gaseous SbO(OH)2, name: dihydroxooxoantimony / G0W0@ωB97X-D3(BJ)//ωB97X-D3(BJ) (remark: not checked against measurements) / electron binding energy of occupied level 13, numbered downward from the highest with degenerate levels taken together 31.1 eV / electron binding energy of occupied level 14, numbered downward from the highest with degenerate levels taken together 31.5 eV
SiO₂ on (112̄0)-oriented SiC (4H polytype), Si atom (bonded to 3 O at 1.61 to 1.72 Å and 1 C at 1.79 Å; 3.0 Å from the defect's centre; 0.4 Å into the amorphous SiO2 from the interface) at Si on C's site (charge +2; 2.6 Å into the 4H-SiC from the interface) in a stack / HSE06 ΔSCF (remark: atoms' shifts narrowly missed their lab check; one small model of the interface; includes a wider rearrangement of the stack; atoms move off their sites; the frozen core made Si's shifts 12% too large in test molecules; not converged with the cell's size) / EB(Si 2p, with defect) − EB(Si 2p, same atom without defect) 3.41 eV
bulk ZnTe (F-43m) in which N substitutes for 6.25% of the Te (N_N = 1.1×10²¹ cm⁻³), periodic doping, neutral charge state, lattice vectors held at pristine r2SCAN+rVV10 values, SOC off / LAK on r2SCAN geometries (remark: not checked against measurements) / depth of the Fermi level below the VBM 0.205 eV / energy difference between the conduction band edge and the Fermi level (Ec − EF) 1.723 eV
WC (P6̄m2), chromium diffusion via vacancies, replacing tungsten, with a tungsten-site vacancy as its partner / RPBE on r2SCAN geometries / magnetic moment of Cr at the transition state 0.69 Bohr magnetons
α-cristobalite SiO₂(101) surface with 4.9 single silanol groups per nm², band of the symmetric Si-O stretch of O bonded to two Si (mixed with the symmetric Si-C stretch of CH3 bonded to Si; motion of the slab's own bonds; one mode per cell) at the reacting site after the step O-H* + SiMe2(NMe2)2 → O-SiMe2(NMe2)* + HNMe2, 1.6 nm² surface cell / DFT (PBEsol) (remark: not checked against measurements; the product may have lower forms; less sure, as it couples to atoms that were held; rough, from few k-points) / IR intensity per cell summed over both in-plane directions 49 km/mol
a bilayer of WSSe (Se-W-S from the bottom) on WSSe (S-W-Se from the bottom) sliding from AbA BcB to AbA CaC stacking, at -4% biaxial strain, sites lettered from the bottom, anions in capitals / DFT (LDA) (remark: not checked against measurements) / FK-model line energy of a shear stacking boundary 1.072 eV/nm / tensile domain wall energy (Frenkel-Kontorova model) 1.671 eV/nm / tensile DW width (FK model) 7.83 nm
a-InGaZnO₄ (low density, 5.53 g/cc), interstitial H (charge 0; as H on metal; nearest metals Zn at 1.8 Å, In at 2.4 Å, Zn at 2.5 Å, In at 2.9 Å and Ga at 3.2 Å) / hybrid DFT (HSE06) (remark: not checked against measurements; a learned potential made the glass) / −U/2 with U = E(q+1) + E(q−1) − 2E(q), positive if this form is never stable, counting only the hydride at -1 1.99 eV
a-In-Zn-O (cation ratio In:Zn = 1:1), O atom (bonded to 2 In and 2 Zn; 3.66 Å from the defect) at an O vacancy with one H 2.3 Å away (charge -1; as H on metal; the missing O was bonded to 1 In and 3 Zn; the metals nearest to the vacant site are In at 1.9 Å, Zn at 2.0 Å, Zn at 2.2 Å, Zn at 2.2 Å and In at 3.0 Å) / LAK on r2SCAN geometries (remark: such values missed their lab check; a learned potential made the glass; it may ionize in a larger cell; metals trap two of the electrons, and in HSE06 such forms are almost never as stable as charge +1) / nuclear quadrupole coupling constant C_Q of ¹⁷O 2.10 MHz
alpha-Al₂O₃ (R3̄c), silver in an interstitial position (Agᵢ), charge 0, spin 1/2, about C3 symmetry, nucleus: O with 4 Al at 1.86 to 1.99 Å, 3.39 Å from the atom with the most spin, mean of 3 alike / hybrid DFT (HSE06) (remark: this charge is never the stable one) / ¹⁷O A-tensor eigenvalue of smallest magnitude -6.60 MHz / oxygen-17 hyperfine interaction tensor eigenvalue with the middle absolute value -6.62 MHz / largest-magnitude principal value of the ¹⁷O hyperfine tensor -8.43 MHz / core-polarisation term of the isotropic ¹⁷O HFCC 0.10 MHz
ZrSiO4 (I41/amd), La on Zr's site next to N on O's site, charge +1, spin 1/2, about C1 symmetry, nucleus: O with 1 Si at 1.61 Å, 1 Zr at 2.17 Å and 1 La at 2.29 Å, 4.84 Å from the atom with the most spin / hybrid DFT (HSE06) (remark: a lower, rearranged state exists) / ¹⁷O A-tensor eigenvalue of smallest magnitude -2.91 MHz / oxygen-17 hyperfine interaction tensor eigenvalue with the middle absolute value -2.94 MHz / largest-magnitude principal value of the ¹⁷O hyperfine tensor -5.94 MHz / core-polarisation term of the isotropic ¹⁷O HFCC 0.74 MHz
zincite (ZnO), lithium replacing zinc adjacent to silver replacing zinc (Li(Zn)–Ag(Zn)), charge -1, spin 1/2, about Cs symmetry, nucleus: O with 1 Li at 1.92 Å and 3 Zn at 1.93 Å, 4.6 Å from the atom with the most spin / PBEsol on HSE06 geometries / a_iso(¹⁷O) -1.06 MHz / ¹⁷O dipolar hyperfine coupling T (A∥ = a_iso + 2T) -2.45 MHz / ¹⁷O quadrupole coupling constant 3.16 MHz / Voronoi spin population of the atom 0.014 electrons
α-AlF₃(011̄2) plus one AlF₃ unit, reaction Al* + 3 F* + N2H4(g) → AlF3(N2H4)(g) at the added Al atom (originally bonded to 5 F), 1.92 nm² supercell / HSE06-D3(BJ)//r2SCAN+rVV10 (remark: not checked against measurements) / overall reaction energy per removed atom 1.39 eV
amorphous Ga2O3, Ga atom (bonded to 4 O; to 5 O without the defect; 3.44 Å from the defect) at an O vacancy holding two H (charge 0; as two H on metals; the missing O was bonded to 3 Ga; nearest metals Ga at 1.9 Å, Ga at 2.2 Å, Ga at 2.6 Å, Ga at 2.7 Å and Ga at 2.9 Å) / LAK on r2SCAN geometries (remark: such values missed their lab check; a learned potential made the glass) / ⁷¹Ga C_Q -8.8 MHz
a-In-Ga-O (cation ratio In:Ga = 1:5), O atom (bonded to 1 In and 2 Ga; 3.38 Å from the defect) at an O vacancy holding two H (charge +2; as one H on metal and a hydroxyl; the missing O was bonded to 1 In and 2 Ga; nearest metals Ga at 1.8 Å, Ga at 1.9 Å, In at 2.3 Å, Ga at 3.1 Å and Ga at 3.3 Å) / LAK on r2SCAN geometries (remark: such values missed their lab check; a learned potential made the glass) / nuclear quadrupole coupling constant C_Q of ¹⁷O 5.44 MHz
the reaction RhCl(PF3)2* → Rh(PF3)2* + Cl* on Rh(211) precovered with 7.9 O per nm², 1.78 nm² cell / harmonic transition-state theory on rev-vdW-DF2 (remark: this method missed its lab check on clean surfaces' barriers; the barrier may be far too high, as the path may not begin at the reactant's lowest pose; the saddle has no imaginary mode on a rigid slab; the layer rearranges into a higher form than its reference, and a lower one may exist; may be too fast, as any rise to the separated fragments isn't counted) / log10 of the unblocked reaction probability per gas-surface encounter at 300 °C (no blocking by the layer) 0.0
gas-phase proton-transfer reaction GeCl₄ + (CH₃)₃CNH₂ → GeCl₃NHC(CH₃)₃ + HCl / PW6B95-D3(BJ)//ωB97X-D3(BJ) / enthalpy change of the reaction at 298 K 30.8 kJ mol⁻¹